Simulation summary

When the (12-1) surface of CaC2 (P-1) is calculated with r²SCAN, the surface energy is 0.63 J/m².
When the (110) surface of ThPt3 (Pm-3m) is calculated with r²SCAN, the surface energy is 1.57 J/m².
When the (112) face of Co5Si3 (I4/mcm) is calculated with r²SCAN, the surface energy is 1.81 J/m².
When the (131) face of Mn3Fe4Pd (Fmmm) is calculated with r²SCAN, the surface energy is 1.89 J/m².
When the (001) face of YCoC (P4_2/mmc) is calculated with r²SCAN, the surface energy is 2.16 J/m².
When the (11-24) face of BaAuAs (P6_3/mmc) is calculated with r²SCAN, the surface energy is 0.62 J/m².
We ran r²SCAN on the (10-1) face of ZrTiVCrGe2 (P2_1/m) and found that its surface energy is 2.09 J/m².
When the (10-11) surface of NbWFe4 (P63mc) is calculated with GGA-PBEsol, the surface energy is 3.43 J/m².
When the (011) face of MnCo (Imma) is calculated with r²SCAN, the surface energy is 2.00 J/m².
We ran r²SCAN on the (013) face of VFeP (Pnma) and found that its surface energy is 2.22 J/m².
We ran r²SCAN on the (102) face of MnRuIrBe (P4mm) and found that its surface energy is 2.58 J/m².
When the (110) face of MnCoAl (P4mm) is calculated with r²SCAN, the surface energy is 2.00 J/m².
When the (01-15) face of Y2Fe3Ru (R-3m) is calculated with GGA-PBEsol, the surface energy is 1.97 J/m².
When the (100) face of MgHfO2(OH)2 (P2_1/c) is calculated with r²SCAN+rVV10, the surface energy is 1.38 J/m².
We ran r²SCAN on the (11-23) face of Mn3SiB (P-6m2) and found that its surface energy is 1.70 J/m².
When the (01-15) face of La5Rh3Se2 (R-3m) is calculated with r²SCAN, the surface energy is 0.81 J/m².
When the (001) face of CoBe3O (P-4m2) (no spin) is calculated with GGA-PBEsol, the surface energy is 3.07 J/m².
When the (101) face of Ti4CrMnInAl (Pmm2) is calculated with r²SCAN, the surface energy is 2.09 J/m².
We ran r²SCAN on the (100) face of Ba3SbI3 (Pm-3m) and found that its surface energy is 0.22 J/m².
We ran r²SCAN+rVV10 on the (210) face of CaHgGe (Pnma) and found that its surface energy is 0.84 J/m².
When the (10-2) face of AgSbTe (P2_1/c) is calculated with r²SCAN+rVV10, the surface energy is 0.37 J/m².
We ran r²SCAN on the (210) face of MoSi (P2_13) and found that its surface energy is 2.35 J/m².
When the (001) face of MnFe4Al3 (I4/mmm) is calculated with r²SCAN, the surface energy is 2.08 J/m².
We ran r²SCAN on the (100) surface of HgCd2Te3 (Imm2) and found that its surface energy is 0.23 J/m².